Simulation summary

## dibarium trisilicate (Ba2Si3O8) in P2_1/c
r2SCAN results
density: 3.95 g/cm³
E_hull (compound itself excluded from the hull): 0 meV atom⁻¹
cohesive energy per atom: 6.34 eV atom⁻¹
expt.: density = 3.93 g/cm³

## YNb3O6 in P6322
r2SCAN results
density: 6.03 g/cm³
E_hull (compound itself excluded from the hull): -25 meV atom⁻¹
cohesive energy per atom: 7.04 eV atom⁻¹

## B4 C4 Nd5 S5 in Cmce
r²SCAN+rVV10 results
density: 5.50 g/cm³
E_hull (compound itself excluded from the hull): 10 meV atom⁻¹
density of states at the Fermi level: 0.07 per eV per atom

## Ga2 K1 O8 Sb1 Ti1 in P4_2/m
r2SCAN results
density: 5.15 g/cm³
E_hull (compound itself excluded from the hull): 26 meV atom⁻¹
cohesive energy per atom: 5.04 eV atom⁻¹

## FeSi-type osmium monosilicide in P2_13
r2SCAN results
density: 13.46 g/cm³
cohesive energy per atom: 6.73 eV atom⁻¹
expt.: density = 13.704 g/cm³ (X-ray)

## Al7 Co8 Mg1 in Pm-3m
revTPSS results
density: 6.23 g/cm³
density of states at the Fermi level: 0.22 per eV per atom

## Al2 Be1 C2 in P6_3/mmc
r2SCAN results
density: 2.85 g/cm³
E_hull (compound itself excluded from the hull): 132 meV atom⁻¹
cohesive energy per atom: 5.35 eV atom⁻¹

## Sr16Ca7AlW7SbO48 in P1
r²SCANh results
density: 5.97 g/cm³
E_hull (compound itself excluded from the hull): 15 meV atom⁻¹